| compound | space group | system | functional | remark | substitutional energy [eV] |
|---|---|---|---|---|---|
| KV$_3$O$_8$ | P2$_1$/m | Ba substituting for K, 1 in 4 | PBEsol | - | -2.85 |
| Ba2Ag4InSn3 | C222 | Al substituting for Sn (5-fold site), 1 in 9 | r²SCAN | - | 0.49 |
| Ge$_5$Si$_9$C$_2$ | Pm | Sn substituting for Si (site 4 of 9), 1 in 18 | SCAN | doubtful: it includes the strain energy of another functional's geometry | 1.07 |
| KAsSe2 | Cc | S substituting for Se (site 2 of 4), 1 in 16 | AM05 | doubtful: it includes the strain energy of another functional's geometry | -0.01 |
| BaSrSnO$_4$ | Cmcm | La substituting for Sr, 1 in 6 | r²SCAN | - | 0.31 |
| AgCuFe$_2$O$_4$ | P-6m2 | Cd substituting for Ag, 1 in 4 | HSE06 | doubtful: it includes the strain energy of another functional's geometry | 0.30 |
| PdSi3P4 | I-42m | Ge substituting for Si (site 2 of 2), 1 in 12 | r²SCAN | - | 0.35 |
| Ag2HgBr2I2 | C2 | Zn substituting for Ag (site 1 of 2), 1 in 10 | BEEF-vdW | doubtful: it includes the strain energy of another functional's geometry | -0.16 |
| ZrTi2NbN4 | P4mm | Hf substituting for Ti (site 1 of 2), 1 in 8 | r2SCAN+rVV10 | - | 0.06 |
| Ag5Al7 | Pm | Pt substituting for Ag (site 4 of 5), 1 in 10 | r2SCAN+SOC | - | -2.12 |
| PtInF6 | C2/m | Sn substituting for In, 1 in 4 | rVV10 | - | 0.10 |
| NbI$_5$ | P2$_1$/c | S substituting for I (site 2 of 5), 1 in 20 | SevenNet-0+D3(BJ) (machine-learned potential) | - | 0.49 |
| CaSi2O5 | P-1 | Ga substituting for Si (site 5 of 5), 1 in 8 | PBEsol | - | 5.00 |
| rock-salt SnSe | Fm-3m | Cu substituting for Sn, 1 in 16 | HSE06 | doubtful: it includes the strain energy of another functional's geometry | 0.40 |
| In4P3As | Pmm2 | Sn substituting for As, 1 in 4 | LDA | - | 1.45 |
| Hf$_5$CuPb$_3$ | P6$_3$/mcm | In substituting for Pb, 1 in 12 | r²SCAN | - | -0.14 |